DFT results

At the PBE+D3(BJ) level, a two-dimensional structure of ordered In0.75Ga0.25S (Cm) (1 layer) (remark: doubtful) shows an electron affinity of 4.6 eV. At the PBEsol level, the (110) face of Hf6C5 (hafnium carbide) (C2/m) (14.0 Å film) shows a work function of 2.9 eV. At the LDA level, the C1 N1 Ti2 (11-20) surface (R-3m) (7.5 Å film) shows a work function of 3.9 eV. At the PBEsol level, substitutional mercury on the aluminum site (site 3 of 3) in In2GaAl3N6 (indium gallium aluminum nitride) (Cm) (11.1% Hg) (remark: doubtful: the moment doesn't fit the electron count, so bands are partly filled on this k-mesh) shows a net spin moment of the cell of 0.646 μB and a largest spin moment on one atom of 0.110 μB. According to r2SCAN+rVV10, a two-dimensional structure of beta-HfNBr (1 layer) has an electron affinity of 4.2 eV. According to PBEsol, substitutional lead on the aluminum site (3-fold site) in ordered Al2.5Ga0.5N2P (P31m) (6.67% Pb) (remark: doubtful: the moment doesn't fit the electron count, so bands are partly filled on this k-mesh) has a net spin moment of the cell of 0.776 μB and a largest spin moment on one atom of 0.111 μB. According to r2SCAN, a neutral vacancy on the zinc sublattice (site 1 of 2) in MgZn2O3 (magnesium zinc oxide) (Cmc21) (24-atom cell, from the pure elements) (remark: doubtful: it includes the strain energy of another functional's geometry) has a formation energy of 6.3 eV. According to LDA, the As1 Ga3 P1 Sb1 (100) surface (Imm2) (4.0 Å film) has an electron affinity of 4.1 eV. Experiment gives BaZrO3 (Pm-3m) a = 4.193 Å (cubic perovskite) and a density of 6.24 g/cm³ (cubic perovskite). At the PBE level, cubic perovskite BaZrO3 shows a lattice constant a of 4.228 Å, a density of 6.075 g/cm³, a mean distance to the nearest neighbour of 2.289 Å and a mean distance from Zr to its 6 nearest neighbours of 2.114 Å. At the PBE+D3(BJ) level, substitutional selenium on the sulfur site (site 4 of 4) in NbWMo2S8 (niobium tungsten molybdenum sulfide) (Pmm2) (1 in 16) shows a density of states within about 0.4 eV of the Fermi level of 0.234 states/eV per atom. Experiment gives bulk LaAlO3 (perovskite, R-3c) a band gap of 5.6 eV. At the WC level, the (100) surface of LaAlO3 (I4/mcm) (8.1 Å film) shows a calculated smallest direct gap of 3.803 eV. According to PBEsol, Mn3FeCo4P4 (manganese iron cobalt phosphide) (Pm) has a volume of 11 Å³/atom.